Computed values

With SCAN, we obtain for Rh2CdPbGe2 (Cm) (remark: doubtful: it includes the strain energy of another functional's geometry) a ΔH<sub>mix</sub> relative to Rh<sub>2</sub>CdPb<sub>3</sub> (Fmm2) and Rh<sub>2</sub>CdGe<sub>3</sub> (Fmm2) of 50.19 meV atom⁻¹.